At the HSE level, the Si-N pair (Si_La–N_O) in hexagonal La2O3 (charge +3, spin 1/2, on the O site with 4 La at a mean 2.39 Å, about C1 symmetry, nucleus: La with 6 O at 2.30 to 2.71 Å and 1 N at 2.71 Å, 2.71 Å from the atom with the most spin) (remark: the isotropic part lacks core polarization) shows a ¹³⁹La A-tensor principal component (smallest in magnitude) of -3.82 MHz, an intermediate-magnitude principal value of the ¹³⁹La hyperfine tensor of -11.2 MHz and an eigenvalue of the ¹³⁹La hyperfine interaction tensor with the largest absolute value of -13.2 MHz.